Computed values

When tetragonal NaCl₂ (#139) is calculated with r²SCAN+D3(BJ)-ATM, the energy of formation is -1.44 eV per atom.

We ran MACE-MPA-0 (machine-learned potential) on monoclinic K₃Tl₂InO₆ (#12) and found that its shear modulus (Hill average) is 31.72 GPa, its Young's modulus (Hill average) is 82.98 GPa, its Poisson's ratio (Hill average) is 0.308, its longitudinal speed of sound in a polycrystal is 4.230 km/s, its transverse speed of sound in a polycrystal is 2.228 km/s and its elastic Debye temperature is 294.6 K.